crystal	case	method	remark	p-projected spin magnetization within the atom's PAW sphere [electrons]
monoclinic HfO2	Nb substituting for Hf neighboring Y substituting for Hf (Nb_Hf–Y_Hf), charge +1, spin 1/2, about C1 symmetry, nucleus: O with 2 Hf at 2.14 to 2.16 Å and 1 Y at 2.37 Å, with the most spin	DFT-HSE06	-	0.640
alpha-Al2O3	C substituting for Al neighboring Zn substituting for Al (C_Al–Zn_Al), charge +3, spin 3/2, about C3 symmetry, nucleus: O with 4 Al at 1.87 to 2.00 Å, 2.28 Å from the atom with the most spin, mean of 3 alike	DFT-HSE06	a state with opposed spins is lower; the ground state is unsure	0.139